| Formula | Symmetry | System | Theory | ΔE<sub>sub</sub> [eV] |
|---|---|---|---|---|
| Ga3AlP3Sb | Amm2 | Zn substituting for Al, 1 in 4 | r²SCAN | 0.7 |